First-principles data

| formula | symmetry | case | theory | remark | result |
|---|---|---|---|---|---|
| hexagonal LiZnSb | P6₃mc, no. 186 | (101̄0) facet, 15.5 Å thick film | HSE06@PBE | - | electron affinity 3.71 eV |
| Pt3Rh5 | I4/mmm | - | DFT (PBE) | - | N(E) within ~0.4 eV of E_F 1.616 states/eV per atom |
| rhombohedral IrCoSi₄ | R3̄m, no. 166 | - | DFT (PBEsol) | - | cell parameter a 3.846 angstrom; cell length c 19.46 angstrom |
| cubic Li₂Pt₃B | P4₃32, no. 212 | (001) facet, 5.1 Å thick film | r2SCAN+rVV10 | doubtful: it includes the strain energy of another functional's geometry | specific surface energy 1.81 J/m² |
| HfZrTiN3 | P3m1 | Bi substituting for Zr, 1 in 4 | DFT (PBE) | - | energy of substitution 7.42 eV |
| monoclinic NaNiSe₂ | C2/c, no. 15 | (001) facet, 7.3 Å thick film | DFT (PBE) | - | WF 4.69 eV |
| hexagonal CoPd | P6̄m2, no. 187 | (112̄0) facet, 8.0 Å thick film | PET-OMat-S (machine-learned potential) | - | specific surface energy 1.69 J/m² |
| Si6C5Ge | Cm | - | DFT (PBEsol) | - | N(E) within ~0.4 eV of E_F 0.104 states/eV per atom |
| GeO2 | P43212 | (100) surface, 10.0 Å film | DFT (PBEsol) | - | electron affinity 5.24 eV |
| orthorhombic AuAlSe₂ | Pmn2₁, no. 31 | 2D form, 4L | PBE+D3 | - | E_vac − E_VBM 4.75 eV |
| tetragonal TiNbCuAl₅ | P4/mmm, no. 123 | - | optB88-vdW | - | N(E) within ~0.4 eV of E_F 0.700 states/eV per atom |
| orthorhombic VPtNi | Imm2, no. 44 | (010) facet, 5.5 Å thick film | DFT (PBE) | - | specific surface energy 2.72 J/m² |
| ThCr2Si2-type BaRh₂As₂ | I4/mmm, no. 139 | (101) facet, 3.8 Å thick film | DFT (PBEsol) | - | WF 4.37 eV |
| MnSb4 | C2/m | (110) surface, 3.9 Å film | DFT (PBE) | - | net spin moment 0.79 μB per atom |
| ScInGaAlN4 | P2/m | neutral In-on-Al antisite, 32-atom cell, from the pure elements | DFT (PBEsol) | - | defect formation energy 3.45 eV |
| orthorhombic La₂Co₃ | Cmce, no. 64 | (110) facet, 6.4 Å thick film | DFT (PBEsol) | - | N(E) within ~0.2 eV of E_F 1.099 states/eV per atom; DOS spin polarization near E_F -33.01 %; largest single-site spin moment (m_max) 1.271 Bohr magnetons |
| α-MoGe₂ | - | (100) facet, 12.6 Å thick film | DFT-LDA | - | WF 4.98 eV |
| orthorhombic Ru₂CoNi₃Al₆ | Cmmm, no. 65 | (010) facet, 18.7 Å thick film | DFT (PBEsol) | - | WF 4.79 eV |
| rhombohedral ordered MgS₀.₅Se₀.₅ | R3m, no. 160 | cadmium incorporated on the magnesium sublattice (next to 3 S and 1 Se), 1 out of 14 | DFT (r2SCAN) | - | cell parameter a 4.107 angstrom; cell length c 20.14 angstrom; avg. dopant–NN distance (4 neighbors) 2.595 angstrom; ΔV_atom/V_atom 0.767 % |
| hexagonal ordered InTe₀.₅Se₀.₅ | P6₃mc, no. 186 | 2D form, 2L | LDA+SOC | - | hole eff. mass (directional harmonic avg.) 0.203 m₀ |
| cubic CaAu₂Cd | Fm3̄m, no. 225 | (110) facet, 9.7 Å thick film | AM05 | - | specific surface energy 0.92 J/m² |
| PtPdNi2 | Pmmm | (110) surface, 6.5 Å film | DFT (PBE) | - | average nearest-neighbour interatomic distance 2.590 angstrom; z_max − z_min of the slab's atomic positions 4.402 angstrom; min. internuclear distance 2.566 angstrom |
| Si₃N₄ | - | thin (0001)-oriented layer, ~7 Å thick | HSE06@PBE | - | electron affinity 3.34 eV |
| B2 LuAu | Pm3̄m, no. 221 | - | DFT (PBE) | - | N(E) within ~0.4 eV of E_F 0.535 states/eV per atom |